When ordered Hf$_{0.8}$Zr$_{0.2}$S$_2$ in C2/m, no. 12 (+3% shear, axes [010] and [001]) is calculated with PET-OMat-S+D3(BJ) (machine-learned potential), the energy relative to the unstrained structure is 2.976 meV/atom and the σ$_{shear}$ is 1.485 GPa.
When Mn$_2$Co$_3$Al in Cmmm, no. 65 (-1% strain applied along the [001] axis) is calculated with PET-OMat-S (machine-learned potential), the energy relative to the unstrained structure is 0.578 meV/atom and the axial stress under uniaxial loading (tensile positive) is -1.637 GPa.
When ordered Sn$_{0.2}$Ge$_{0.8}$Se in C2/m, no. 12 (-0.5% strain applied along the [100] axis) is calculated with r2SCAN, the energy relative to the unstrained structure is 0.172 meV/atom and the axial stress under uniaxial loading (tensile positive) is -0.382 GPa.
We ran r2SCAN on CrRuIrGa in R3m (-1% uniaxial strain along [1-100]) and found that its energy relative to the unstrained structure is 1.605 meV/atom and its axial stress under uniaxial loading (tensile positive) is -3.863 GPa.